CaMgTe2 (space group R-3m) by WC → hole eff. mass (directional harmonic avg.) 0.325 m₀
AgAl3As2Se2 (space group P-4m2, No. 115) by MS0 → hole eff. mass (directional harmonic avg.) 0.450 m₀
YGe2TaO8 (space group I-4, No. 82) by r2SCAN+D3(BJ)-ATM → hole eff. mass (directional harmonic avg.) 1.574 m₀
Mg2TaN3 (space group C2/m, No. 12) by GGA-PBEsol → hole eff. mass (directional harmonic avg.) 0.503 m₀, shear modulus (VRH average) 142.8 GPa, isotropic Young's modulus in the Voigt–Reuss–Hill (VRH) scheme 343.9 GPa, Voigt-Reuss-Hill Poisson ratio ν_VRH 0.204, longitudinal acoustic velocity (polycrystalline average) 7.270 km s⁻¹, isotropic aggregate VS 4.431 km s⁻¹
AgCuAl2O4 (space group P-6m2, No. 187) by LDA (VWN) (remark: doubtful) → hole eff. mass (directional harmonic avg.) 7.126 m₀
Pb2Cd2S3Se (space group R-3m) by AK13 → hole eff. mass (directional harmonic avg.) 0.544 m₀
Cd2MgS2Te (space group I-4m2, No. 119) by GGA-PBEsol (remark: doubtful) → hole eff. mass (directional harmonic avg.) 0.308 m₀
CdAl2SeTe3 (space group P1, No. 1) by r²SCAN (remark: doubtful) → hole eff. mass (directional harmonic avg.) 0.759 m₀
Cs2Mg2PBi (space group P4mm) by GGA-PBEsol → hole eff. mass (directional harmonic avg.) 0.502 m₀, shear modulus (VRH average) 14.30 GPa, isotropic Young's modulus in the Voigt–Reuss–Hill (VRH) scheme 34.40 GPa, elastic modulus C11 51.11 GPa, elastic modulus C12 6.12 GPa
MgWO4 (space group P21/c) by GGA-PBEsol (remark: doubtful) → hole eff. mass (directional harmonic avg.) 3.508 m₀
Sc2GaAlN4 (space group P3m1) by TASK → hole eff. mass (directional harmonic avg.) 3.623 m₀
BaMgPt2O6 (space group Amm2, No. 38) by LDA (remark: doubtful) → hole eff. mass (directional harmonic avg.) 1.966 m₀
Ba2Sr2Ti2Se5S3 (space group P1) by r²SCAN (remark: doubtful) → hole eff. mass (directional harmonic avg.) 1.326 m₀
CaPbGa2O5 (space group Cm, No. 8) by WC → hole eff. mass (directional harmonic avg.) 1.222 m₀
HgCd5S3Se3 (space group P3m1) by GGA-PBEsol (remark: doubtful: the gap is so narrow that the bands may be inverted) → hole eff. mass (directional harmonic avg.) 0.124 m₀
ordered Mg0.25Cd0.5Hg0.25Se (space group I-42m, No. 121) by GGA-PBEsol → hole eff. mass (directional harmonic avg.) 0.181 m₀, shear modulus (VRH average) 14.91 GPa, isotropic Young's modulus in the Voigt–Reuss–Hill (VRH) scheme 40.72 GPa, elastic modulus C11 61.21 GPa, elastic modulus C12 44.50 GPa
Mg4AsPN6 (space group Cm, No. 8) by rMGGAC → hole eff. mass (directional harmonic avg.) 1.332 m₀
Pb2CdO2I2 (space group C2/m, No. 12) by r2SCAN+rVV10 → hole eff. mass (directional harmonic avg.) 1.074 m₀
LuGaO3 (space group Imma, No. 74) by GGA-PBEsol (remark: doubtful) → hole eff. mass (directional harmonic avg.) 1.337 m₀
ordered Ba0.4Sr0.4Ca0.2O (space group Cm, No. 8) by r²SCAN (remark: doubtful) → hole eff. mass (directional harmonic avg.) 1.010 m₀
CaMgSe2 (space group P4/mmm, No. 123) by r²SCAN → hole eff. mass (directional harmonic avg.) 0.383 m₀
SrSe3 (space group Pc, No. 7) by MS-PBEl → hole eff. mass (directional harmonic avg.) 0.545 m₀
dilanthanum tritelluride (space group R-3c, No. 167) by AM05 → hole eff. mass (directional harmonic avg.) 0.571 m₀
I8Br3Cl (space group P1, No. 1) by HSE06+D3(BJ) → hole eff. mass (directional harmonic avg.) 1.696 m₀, shear modulus (VRH average) 4.81 GPa, isotropic Young's modulus in the Voigt–Reuss–Hill (VRH) scheme 12.39 GPa, highest zone-center phonon frequency of the computed cell 248.5 cm^-1, alloy formation enthalpy from the P1 parent compounds I2Br and I2Cl 3.603 meV/atom, Voigt-Reuss-Hill Poisson ratio ν_VRH 0.286
RbNaMg2As2 (space group P4mm) by LDA → hole eff. mass (directional harmonic avg.) 0.567 m₀
calcium zirconium trioxide (space group R-3c, No. 167) by r²SCAN → hole eff. mass (directional harmonic avg.) 0.778 m₀
LaHBrI (space group P63mc, No. 186) by r2SCAN+D3(BJ) → hole eff. mass (directional harmonic avg.) 1.371 m₀
KNaCaSn (space group F-43m) by AM05 → hole eff. mass (directional harmonic avg.) 0.267 m₀
Na4SeS3 (space group P3m1) by r²SCAN → hole eff. mass (directional harmonic avg.) 0.926 m₀, highest zone-center phonon frequency of the computed cell 443.2 cm^-1, alloy formation enthalpy from the P63/mmc parent compounds NaSe and NaS 6.465 meV/atom
LuNbS4 (space group I41/a, No. 88) by TM (remark: doubtful) → hole eff. mass (directional harmonic avg.) 0.946 m₀
Cs2AuCl (space group R3m) by GGA-PBEsol (remark: doubtful) → hole eff. mass (directional harmonic avg.) 4.971 m₀
CsBeCl3 (space group Cmc21, No. 36) by r²SCAN → hole eff. mass (directional harmonic avg.) 2.363 m₀